{"formula": "GaN", "sg": "P6_3mc", "case": "threading screw dislocation (TSD), Burgers vector [0001], line along [0001], core structure: double 6 ring, with bonds between like atoms, dipole array with cores 19 Å apart", "xc": "DFT (r2SCAN)", "remark": "not checked against measurements", "minimum gallium-nitrogen bond length at the dislocation core [angstrom]": 1.88, "largest Ga–N bond distance in the core region [angstrom]": 2.18, "length of the Ga-Ga bond in the dislocation core [angstrom]": 2.25, "length of the N-N bond in the dislocation core [angstrom]": 1.48}